Computed values

## gas-phase ligand exchange Cp2WH2 + SiCl₄ → Cp2W(H)Cl + SiHCl₃
PW6B95-D3(BJ)//ωB97X-D3(BJ) results
remark: not checked against measurements
heat of reaction ΔH at 298 K: 16.8 kJ/mol

## homogeneous gas reaction in which CoCl₂ oxidatively adds SiH₂Cl₂ to afford CoH(SiHCl₂)Cl₂
CCSD(T)//ωB97X-D3(BJ) results
remark: the same calculation in ωB97M-V missed its lab check on transition metals' reaction enthalpies; a species has a lower, rearranged form
heat of reaction ΔH at 298 K: 215.0 kJ/mol

## vapour-phase ligand metathesis SiH(N(CH₃)₂)3 + SiH₂Cl₂ → SiHCl(N(CH₃)₂)2 + SiH₂ClN(CH₃)₂
r²SCAN-D4//ωB97X-D3(BJ) results
remark: not checked against measurements
heat of reaction ΔH at 298 K: -21.9 kJ/mol

## homogeneous gas reaction in which NiCl₂ oxidatively adds SiHCl₃ to afford NiH(SiCl₃)Cl₂
PW6B95-D3(BJ)//ωB97X-D3(BJ) results
remark: the same calculation in ωB97M-V missed its lab check on transition metals' reaction enthalpies; a species has a lower, rearranged form; a species has a lower isomer; a species is a high-lying quintet, not what would really form
heat of reaction ΔH at 298 K: 321.8 kJ/mol

## gas-phase ligand-exchange reaction RuOF₄ + BCl₃ → RuOClF₃ + BCl₂F
ωB97M-V//ωB97X-D3(BJ) results
remark: not checked against measurements
heat of reaction ΔH at 298 K: -98.2 kJ/mol
reaction Gibbs energy Δ_rG at 100 °C and 1 bar: -105.6 kJ/mol
reaction Gibbs energy Δ_rG at 200 °C and 1 bar: -107.5 kJ/mol
reaction Gibbs energy Δ_rG at 300 °C and 1 bar: -109.3 kJ/mol
reaction Gibbs energy Δ_rG at 400 °C and 1 bar: -111.2 kJ/mol

## homogeneous gas reaction in which RuH₂(PF₃)₃ oxidatively adds Si₂H₆ to afford RuH₂(SiH₃)₂(PF₃)₃
PW6B95-D3(BJ)//ωB97X-D3(BJ) results
remark: the same calculation in ωB97M-V missed its lab check on transition metals' reaction enthalpies; an atom bridges the metal and another atom in the product; the path may end in a higher isomer of the product
heat of reaction ΔH at 298 K: -142.8 kJ/mol

## the gas-phase oxidative addition MoI4 + CH4 → MoH(CH3)I4
CCSD(T)//ωB97X-D3(BJ) results
remark: the same calculation in ωB97M-V missed its lab check on transition metals' reaction enthalpies
heat of reaction ΔH at 298 K: 176.8 kJ/mol

## gas-phase conversion of Ta(NH₂)₃I₂ to Ta(NH₂)₄I via protonolysis by NH₃ with release of HI
PW6B95-D3(BJ)//ωB97X-D3(BJ) results
remark: the same calculation in ωB97M-V missed its lab check on transition metals' reaction enthalpies
heat of reaction ΔH at 298 K: 54.7 kJ/mol